| formula | space group | case | theory | result |
|---|---|---|---|---|
| Sr2ZnO3 | Immm | - | PBEsol | min. optical phonon freq. at Γ (imag. as negative) -88.80 cm-1 |
| BaAu2O4 | I41/a | +2.4% uniaxial strain along [001], other dimensions held | r2SCAN+D3(BJ)-ATM | min. optical phonon freq. at Γ (imag. as negative) 83.88 cm-1; average high-frequency dielectric constant 5.957; static refractive index n(0) averaged over directions 2.441 |
| trigonal PbRuTeO₆ | P312 | -2% (0001) biaxial strain | HSE06 | min. optical phonon freq. at Γ (imag. as negative) 71.35 cm-1 |
| orthorhombic WIn₂AsO₈ | Cmmm | in the WIn₂SbO₈ lattice | PET-MAD-S 1.6 (machine-learned potential) | min. optical phonon freq. at Γ (imag. as negative) -272.8 cm-1 |
| cubic SrZn₂In | F-43m | - | PET-OMAD-S (machine-learned potential) | min. optical phonon freq. at Γ (imag. as negative) 77.86 cm-1 |
| tetragonal ordered Ga₀.₂Al₀.₈N | I4/m | at a pressure of 16 GPa | PBEsol | min. optical phonon freq. at Γ (imag. as negative) 261.8 cm-1; lattice contribution to the thermal conductivity normal to the c axis at room temperature 47.06 W/m·K |
| Pd5SnSe2 | I4/mmm | +1.5% biaxial strain in the (001) plane | r2SCAN+D3(BJ) | min. optical phonon freq. at Γ (imag. as negative) 68.71 cm-1 |
| tetragonal RaAuSeF | P4/nmm | -1% (110) biaxial strain | HSE06 | min. optical phonon freq. at Γ (imag. as negative) -57.09 cm-1 |